Simulation summary

θ-alumina (space group C2/m, #12), O vacancy defect complexed with a H interstitial, defect charge -1, O site with coordination number 3, local symmetry Cs
functional: PBEsol at r²SCAN's lattice
average distance between the defect H atom and 2 neighboring Al atoms: 1.614 Å

w-aluminum nitride, O incorporated on the N sublattice complexed with a H interstitial, Cs geometry, charge q = 0
functional: r²SCAN
average distance between the defect H atom and 2 neighboring Al atoms: 1.687 Å
average distance between the defect O atom and 2 neighboring Al atoms: 1.872 Å
total spin magnetic moment: 0 μ_B